With r2SCAN, we obtain for vacancy-ordered double perovskite ZrCs2Br6 an electron DOS mass of 6.98 m₀, a m*e along the lightest axis of 2.09 m₀, a maximum directional electron effective mass of 2.09 m₀, a splitting between the lowest and next conduction bands at the conduction band minimum of 0.47 eV, a hole DOS mass of 6.42 m₀ and a hole effective mass in the lightest direction of 1.69 m₀.
With PBE, we obtain for rhombohedral Th4CsAs5 in R-3m a net magnetization of 0.00 μB/atom.
With HSE06 defect energies in mass action, we obtain for 4H-SiC, doped with 10^17 cm⁻³ Ga, grown at 1425 °C with anion share 0.3 (remark: an upper limit) a base-10 logarithm of the compensating charge per cubic centimeter of 12.
With r2SCAN, we obtain for orthorhombic AlYO3 in Imma a heat of formation of -3.61 eV per atom. In the lab, AlYO3 (perovskite, Pnma) shows a formation enthalpy of -1813.4 kJ/mol (298 K).
Calculations on tetragonal InNi6Po2 in I4mm with r2SCAN yield a largest atom-resolved magnetic moment of 0.30 μ_B, a saturation magnetisation μ_0M_s of 0.00 T and an absolute value of the spin polarization at EF of 5 %.
With r²SCAN+rVV10, we obtain for cubic InLa3B in Pm-3m a mean atomic volume of 30.1 Å3/atom.
Calculations on orthorhombic GdSeI in Pmmn with r²SCAN+rVV10 yield a crystallographic density Dx of 5.59 g/cm³, an energy above the lowest-energy combination of other phases of 7 meV/atom and a cohesive energy of the solid of 4.72 eV per atom.
With r2SCAN, we obtain for the (001) facet of orthorhombic AlLa3CaSi5 in Amm2 a γ_surf of 0.61 J m⁻².
Calculations on KVTeO6 in P3 with r²SCAN+U yield a heat of formation of -1.80 eV per atom.
With r2SCAN, we obtain for trigonal SrBr2 in P-3m1 a heat of formation of -2.38 eV per atom. As measured, SrBr2 (P4/n) has a formation enthalpy of -171.7 kcal/mol (298 K).
Calculations on BP containing 10^17.9 Ge atoms/cm³, grown at 700 °C and anion richness 0.9 (0 = anion-poor, 1 = anion-rich) with VASP (PBEsol) (remark: in holes, at the solubility limit) yield a common logarithm of the doping limit per cubic centimetre of 13.21.
Calculations on GaP–AlP alloy (20% AlP) doped with Be to 10^17.85 cm⁻³, grown at 850 °C, anion share 0.45 and a hydrogen partial pressure of 10^−1 bar, with a post-growth anneal at 550 °C with VASP (PBEsol) (remark: an upper limit) yield a base-10 logarithm of the compensating charge per cubic centimeter of 12.